Calculated properties

Q: What does r2SCAN give for WNa₄O₅ in P2₁/c, #14?
A: The formation energy from the elements is -2.19 eV atom⁻¹.

Task: estimate the r2SCAN result for NaScIrH6 in F-43m.
Answer: formation energy from the elements -0.47 eV atom⁻¹

Q: What does HSEsol give for Y₃CNS in P3m1, #156?
A: The formation energy from the elements is -1.59 eV atom⁻¹.

Task: estimate the HSE06 result for Ga2Si2O7 in P21/c.
Answer: formation energy from the elements -2.45 eV atom⁻¹

Q: What does r²SCAN+rVV10 give for CdZn₃C₄N₈ in C222, #21?
A: The formation energy from the elements is -0.11 eV atom⁻¹.

Task: estimate the r2SCAN result for NiTc₉ in P2₁/m, #11.
Answer: formation energy from the elements -0.03 eV atom⁻¹

In the lab, Bi2O3 (monoclinic, P21/c) shows a formation enthalpy of -574 kJ/mol (298 K).
Q: What does PBEsol give for Bi₂O₃ in Pbca, #61?
A: The formation energy from the elements is -1.22 eV atom⁻¹.

Task: estimate the r2SCAN result for Y2Al2C3 in R-3m.
Answer: formation energy from the elements -0.48 eV atom⁻¹

Q: What does HSE06 give for WAlZnCuN₄ in I-4, #82?
A: The formation energy from the elements is -0.45 eV atom⁻¹.

Task: estimate the PBEsol result for OsTa₃ in P4/mmm, #123.
Answer: formation energy from the elements -0.26 eV atom⁻¹

Task: estimate the r2SCAN result for Ti₉AlMg₂N₁₂ in P-3m1, #164.
Answer: formation energy from the elements -1.77 eV atom⁻¹

Task: estimate the r2SCAN result for Ga₃BaLiN₄ in P2/m, #10.
Answer: formation energy from the elements -0.64 eV atom⁻¹

Q: What does r2SCAN give for A15 BiNb₃?
A: The formation energy from the elements is -0.05 eV atom⁻¹.

Q: What does r2SCAN give for Li6Pd5As in P-62m?
A: The formation energy from the elements is -0.45 eV atom⁻¹.

Q: What does PBE0 give for ZnPd3O7 in R-3?
A: The formation energy from the elements is -0.49 eV atom⁻¹.

Task: estimate the r2SCAN result for Sn₅Ca in P-3m1, #164.
Answer: formation energy from the elements -0.14 eV atom⁻¹

Task: estimate the r2SCAN result for MgSiAs₂ in P4₁2₁2, #92.
Answer: formation energy from the elements -0.35 eV atom⁻¹

Q: What does r²SCAN+U give for Cu₈CaK₂₂O₁₆ in C2, #5?
A: The formation energy from the elements is -1.29 eV atom⁻¹.

Q: What does r²SCAN+D4 give for Y5N3F4 in C2/m?
A: The formation energy from the elements is -2.93 eV atom⁻¹.

Q: What does r2SCAN give for Ni₂FeMo₃C in Fd-3m, #227?
A: The formation energy from the elements is -0.06 eV atom⁻¹.

Task: estimate the r²SCAN+U result for Ni₅O₆ in C2/m, #12.
Answer: formation energy from the elements -1.06 eV atom⁻¹

Q: What does r2SCAN give for AlIrNb₆ in Pm-3, #200?
A: The formation energy from the elements is -0.38 eV atom⁻¹.

Q: What does r²SCAN+rVV10 give for HfSe₂S in P2₁/m, #11?
A: The formation energy from the elements is -1.27 eV atom⁻¹.

Q: What does r2SCAN give for NaSmCoTaO6 in Pmn21?
A: The formation energy from the elements is -2.71 eV atom⁻¹.